| crystal | space group | case | theory | remark | substitution energy [eV] |
|---|---|---|---|---|---|
| MgSc2Ni | P4/mmm | Ag substituting for Mg, 1 in 8 | HSE | - | -0.22 |
| Mg3Y2Si3N8 | #6 | point defect Sb_Si (site 2 of 2), 1 out of 6 | vdW-DF2 | doubtful: it includes the strain energy of another functional's geometry | 5.41 |
| Cs2MoF6 | #164 | point defect Ba_Cs, 1 out of 6 | rVV10 | doubtful: it includes the strain energy of another functional's geometry | -2.29 |
| CdAlSbTe | #160 | point defect Ag_Cd, 1 out of 7 | HSE | doubtful: it includes the strain energy of another functional's geometry | 1.44 |
| MgBi2O6 | P42/mnm | Ga substituting for Mg, 1 in 4 | GGA-PBEsol | - | 0.93 |
| Sc5Pt4Zn | #123 | point defect Co_Pt (next to 5 Pt, 8 Sc and 1 Zn), 1 out of 16 | MACE-MPA-0 (machine-learned potential) | - | 1.74 |
| MnPd9Au2 | P4/mmm | Ag substituting for Au, 1 in 4 | SevenNet-l3i5 (machine-learned potential) | - | 0.08 |
| wolframite-type MgMoO4 | - | point defect Ca_Mg, 1 out of 4 | MS-B86bl | doubtful: it includes the strain energy of another functional's geometry | -0.70 |
| Y2GaSnGe | #11 | point defect Li_Ga, 1 out of 6 | HSE | - | 0.84 |
| Sc2CrIr5B2 | #127 | point defect Mo_Cr, 1 out of 4 | r²SCAN | - | 0.56 |
| TiMo2TaS8 | #187 | point defect Re_Mo, 1 out of 6 | MACE-MPA-0 (machine-learned potential) | doubtful: it includes the strain energy of another functional's geometry | 1.31 |
| BaCa2Au2 | #139 | point defect Cd_Au, 1 out of 10 | AM05 | doubtful: it includes the strain energy of another functional's geometry | 0.98 |